{"formula": "In3BN2P2", "sg": "P3m1", "case": "-1.2% biaxial strain in the (0001) plane", "xc": "LDA", "density of states within about 0.2 eV of the Fermi energy [states/eV per atom]": 0.106}
{"formula": "Sc6CSb", "sg": "R-3", "xc": "r2SCAN", "ΔHf [eV/atom]": -0.50}
{"formula": "In5BiTe9", "sg": "Cm", "xc": "r²SCAN+D3(BJ)", "unit cell dimension a [Å]": 7.526, "b lattice parameter [Å]": 12.71, "c [Å]": 10.46, "D_calc [g/cm³]": 6.589, "mean distance to the closest neighbouring atom [Å]": 2.902, "conventional unit cell angle β [deg]": 103.4}
{"formula": "CsCl-type FeSi", "case": "+1% isotropic strain within the (111) plane", "xc": "vdW-DF3-opt2", "mean atomic volume [Å3/atom]": 10.4}
{"formula": "TiV4Nb", "sg": "F-43m", "xc": "HSE06", "mean atomic volume [Å3/atom]": 14.6}
{"formula": "2H-YCuO2", "sg": "P6_3/mmc", "xc": "r2SCAN", "remark": "doubtful: two programs disagree under PBEsol", "imaginary refractive index (193 nm)": 0.955}
{"formula": "LuGe", "sg": "Cmcm", "xc": "PET-MAD-S 1.6 (machine-learned potential)", "GH [GPa]": 55.08, "VRH Young's modulus [GPa]": 137.2, "ν (Hill average)": 0.245, "longitudinal wave speed cL in a polycrystal [km/s]": 4.064, "polycrystalline shear wave velocity [km/s]": 2.361, "θD from elastic constants [K]": 283.6}
{"formula": "BaBiPS4", "sg": "C2/m", "case": "in the unit cell of BaBiBS4", "xc": "TM", "density of states within about 0.4 eV of the Fermi energy [states/eV per atom]": 0.201}
{"formula": "CoPt2Cu", "sg": "P4/mmm", "xc": "BEEF-vdW", "longitudinal wave speed cL in a polycrystal [km/s]": 4.387, "polycrystalline shear wave velocity [km/s]": 2.315, "θD from elastic constants [K]": 320.2}
{"formula": "AlMo", "sg": "C2/m", "xc": "PBEsol+DMFT", "max. long-lived d moment (PM state) [μB]": 0.145, "maximum short-time (τ = 0) d-shell moment [μB]": 1.753, "mass enhancement factor": 1.125}
{"formula": "ScMn3Ag12", "sg": "P4/mmm", "xc": "MACE-MPA-0 (machine-learned potential)", "remark": "not the ground state", "ΔHf [eV/atom]": 0.09}
{"formula": "Pd3Ni5", "sg": "P4/mmm", "xc": "PBEsol+DMFT", "max. long-lived d moment (PM state) [μB]": 0.592, "maximum short-time (τ = 0) d-shell moment [μB]": 1.053, "mass enhancement factor": 2.673}
{"formula": "InAl2As2Sb", "sg": "Cm", "xc": "r2SCAN", "hole effective mass (harmonic mean over directions) [m_e]": 0.188, "GH [GPa]": 35.05, "VRH Young's modulus [GPa]": 88.59, "ν (Hill average)": 0.264, "hardness (Vickers, empirical estimate) [GPa]": 5.293}
{"formula": "La2Ir3CuTl4", "sg": "P-4m2", "xc": "r2SCAN", "density of states within about 0.2 eV of the Fermi energy [states/eV per atom]": 0.422}
{"formula": "ZrTiVTe6", "sg": "Cm", "xc": "SevenNet-0 (machine-learned potential)", "remark": "not the ground state; doubtful: it includes the strain energy of another functional's geometry", "ΔHf [eV/atom]": -0.65}
{"formula": "MgTaRh2", "sg": "Fm-3m", "xc": "PBEsol+DMFT", "max. long-lived d moment (PM state) [μB]": 0.080, "maximum short-time (τ = 0) d-shell moment [μB]": 1.170, "mass enhancement factor": 1.077}
{"formula": "Mo2Ru3", "sg": "P3m1", "case": "+0.75% uniaxial strain along [0001]", "xc": "PBEsol", "density of states within about 0.2 eV of the Fermi energy [states/eV per atom]": 0.911, "elastic strain energy [meV atom⁻¹]": 1.137, "uniaxial stress (+ tensile, − compressive) [GPa]": 3.552}
{"formula": "Hf2GeSiO8", "sg": "P-4m2", "case": "(001) in-plane biaxial strain of +1.5%, no out-of-plane cell relaxation", "xc": "GW (G0W0@PBEsol)", "calculated minimum direct band gap [eV]": 5.104}
{"formula": "GeS2", "sg": "I-42d", "case": "(100) in-plane biaxial strain of +2%, no out-of-plane cell relaxation", "xc": "PBEsol", "elastic strain energy [meV atom⁻¹]": 2.610, "mean in-plane stress σ∥ (positive = tensile) [GPa]": 1.171}
{"formula": "LaCu2O4", "sg": "I41/a", "xc": "HISS", "net magnetic moment μ [μB per atom]": 0.14}
{"formula": "Al3PAsSb", "sg": "P3m1", "xc": "PET-OMat-S (machine-learned potential)", "mean atomic volume [Å3/atom]": 24.7}
{"formula": "C26H16O2", "sg": "P21/c", "case": "+3% biaxial strain in the (010) plane", "xc": "B1WC", "calculated band-gap energy [eV]": 2.73}
{"formula": "Nb3CrAl2C2", "sg": "P3m1", "xc": "PET-OMat-S (machine-learned potential)", "lowest Γ-point phonon frequency excluding acoustic modes (imaginary reported as negative) [1/cm]": 83.25}
{"formula": "BaZrHf2O7", "sg": "C2", "case": "on the lattice of BaZrTi2O7", "xc": "SCAN+rVV10", "hole effective mass (harmonic mean over directions) [m_e]": 2.180}